Task: estimate the LDA result for VCl3 (vanadium(III) chloride) [R-3] (at a pressure of 4 GPa).
Answer: magnetic moment per atom 0.5 μ_B/atom

Q: What does LDA give for TiPbCSn [P3m1] (at 1 GPa)?
A: The magnetic moment per atom is 0.1 μ_B/atom.

Q: What does WC give for V3Ti3GeSi2 [P-62m]?
A: The magnetic moment per atom is 0.1 μ_B/atom.

Q: What does PBE give for CuO2 [Fd-3m]?
A: The magnetic moment per atom is 0.3 μ_B/atom.

Task: estimate the PBE result for breathing pyrochlore Cr4GaCuS8 (uniaxial [111] strain of +2%, laterally clamped).
Answer: magnetic moment per atom 0.9 μ_B/atom

Task: estimate the r2SCAN+rVV10 result for Sb2Sr2MgFe2O8 [I4/mmm].
Answer: magnetic moment per atom 0.4 μ_B/atom

Task: estimate the PBEsol result for CaCu5-type LaCo5 [P6/mmm] (at 9 GPa).
Answer: magnetic moment per atom 1.1 μ_B/atom
Experiment gives LaCo5 (CaCu5 type, P6/mmm) at ambient pressure a saturation moment per atom of 1.18 μB.

Task: estimate the r2SCAN result for NaFeO2 (sodium ferrite) [R-3m].
Answer: magnetic moment per atom 1.2 μ_B/atom